{"compound": "vacuum-separated HfO2 (101) slab containing 8 cation planes and constructed from the non-centrosymmetric orthorhombic structure (space group Pca2_1)", "system": "polar direction c, strained -1.5% along both in-plane directions, no surface passivation, sides designated by the polarization of the bulk-truncated slab", "method": "r2SCAN on r2SCAN+rVV10 geometries", "remark": "not checked against measurements; the film left that phase as it relaxed, and what it became depends on the search", "(E_slab − N·E_bulk)/(2A), with E_bulk at the same strain as the slab [J/m²]": 1.979, "relative energy (unstrained monoclinic P21/c bulk taken as zero) [meV per cation]": 633.1, "electron potential energy in vacuum outside the positive polar surface minus that outside the negative one [eV]": 0.00}